First-principles data

Formula  Space group  Case  Theory  Remark  Result
chalcopyrite BeSiAs2  I-42d  (110) surface, 7.5 Å film  LAK  -  ionization potential 5.54 eV
WMoO5  Amm2  (010) surface, 3.7 Å film  PBEsol  -  mean distance to the nearest neighbour 1.847 Å; distance between the film's outermost nuclei 2.538 Å; shortest distance between two atoms 1.787 Å
Al3As5Ga2  -  (100)-cut slab, film thickness ~8 Å, {110}-oriented with respect to the parent cubic axes, P in place of the outermost As  PBE0@PBE  -  ionization potential 6.16 eV
C11b AlCr2  -  tin on the aluminum site, site fraction 1/9  PBE  -  density of states within about 0.4 eV of the Fermi level 0.798 states/eV per atom
oP10-B4Fe(010) slab  -  film 7.9 angstroms in thickness  WC  -  net magnetic moment 0.06 μB per atom
orthorhombic Pb4ScTa  F222  -  PET-OMAD-S (machine-learned potential)  -  highest zone-centre vibration of the computed cell 216.7 cm⁻¹
gamma AlTi(101) slab  -  film 6.9 angstroms in thickness  r2SCAN  -  mean distance to the nearest neighbour 2.767 Å; distance between the film's outermost nuclei 4.737 Å; shortest distance between two atoms 2.728 Å
monoclinic AlAs6Ga3In2  Pm  neutral arsenic-on-indium antisite defect (site 1 of 2), 24-atom supercell, referenced to the pure elements  PBEsol  doubtful  formation energy 1.54 eV